{"formula": "BiScO4", "sg": "P2/c", "xc": "r²SCAN+rVV10", "elongation of the equilibrium morphology": 1.02, "equilibrium crystal shape (ECS) flatness": 1.1, "area fraction of the dominant facet family in the Wulff shape [%]": 27, "Wulff-shape surface energy Σγ_hkl A_hkl/ΣA_hkl [J/m^2]": 1.29, "formation energy of a 5 nm nanoparticle [eV/atom]": -2.077, "equilibrium crystal shape (ECS) sphericity Ψ": 0.938}
{"formula": "monoclinic Ti5N2", "sg": "No. 15", "case": "hafnium dissolved at low concentration", "xc": "DFT-r2SCAN", "solution enthalpy ΔH_sol of hafnium [eV]": 0.09, "E_sol(Hf) at the solubility limit [eV]": 0.18, "Hf impurity relaxation volume Ω_rel [Å³]": 4.2}
{"formula": "tetragonal Nb8Rh23Ir", "sg": "No. 123", "xc": "DFT-r2SCAN", "cell volume per atom [Å^3/atom]": 14}
{"formula": "orthorhombic Ba2SiO4", "sg": "Pnma", "case": "(010) surface", "xc": "DFT-r2SCAN", "surface energy [J/m^2]": 0.8}
{"formula": "orthorhombic SrPrScO4", "sg": "No. 19", "case": "(001) facet", "xc": "DFT-r2SCAN", "remark": "4f levels left out", "VBM depth below vacuum [eV]": 4.4}
{"formula": "orthorhombic MoNiB2", "sg": "No. 62", "case": "(001) facet, no spin", "xc": "DFT-r2SCAN", "surface energy [J/m^2]": 2.5}
{"formula": "zinc-blende InP", "case": "phosphorus self-interstitial (P_i)", "xc": "the study of a defect in DD-RSH-CAM (with r²SCAN+rVV10's lattice and size correction)", "donor ionisation energy EC − ED calculated with DD-RSH-CAM [eV]": 0.53, "DD-RSH-CAM acceptor transition level of the defect relative to the valence band maximum [eV]": 1.45, "min(ET − EV, EC − ET) for the deepest defect level in DD-RSH-CAM [eV]": 0.53}
{"formula": "B19 NbPt", "case": "(100) facet", "xc": "DFT-r2SCAN", "work function Φ [eV]": 4.7}
{"formula": "3R-YCuO2", "case": "interstitial nickel (Ni_i)", "xc": "DFT-r2SCAN", "M_tot(host cell + one Ni atom) − M_tot(host cell) [Bohr magnetons]": 0.00}
{"formula": "monoclinic Fe2Co5", "sg": "No. 12", "case": "(401) facet", "xc": "DFT-r2SCAN", "surface energy [J/m^2]": 2.5}
{"formula": "orthorhombic Cu2MgIn2S5", "sg": "No. 21", "case": "(111) facet", "xc": "DFT-r2SCAN", "remark": "may be polar", "surface energy [J/m^2]": 0.6}
{"formula": "orthorhombic ScMoO4", "sg": "No. 60", "xc": "r²SCAN0", "ΔHf [eV/atom]": -2.8}
{"formula": "monoclinic LuTa3O9", "sg": "No. 11", "case": "interstitial gold (Au_i)", "xc": "the study of a defect (r²SCAN, against HSE06's band edges)", "ΔHf of the defect at EF = E_VBM + Eg/2 in its most favorable growth limit [eV]": 2.86, "Au_i formation energy (EF at midgap, elemental Au reference) [eV]": 2.86}
{"formula": "orthorhombic SrZrSe3", "sg": "No. 62", "xc": "HSE06+D3", "cell volume per atom [Å^3/atom]": 24}
{"formula": "Ru3Ir", "sg": "P63/mmc", "case": "(20-21) surface", "xc": "DFT-r2SCAN", "work function Φ [eV]": 5.1}
{"formula": "monoclinic SnGe4O9", "sg": "No. 5", "xc": "DFT-HSE06", "calculated minimum direct band gap [eV]": 4.80, "calculated E_gap with SO coupling [eV]": 4.69, "D_calc [g/cm³]": 5.10, "formation energy ΔEcp relative to the most competing phases [meV per atom]": 56}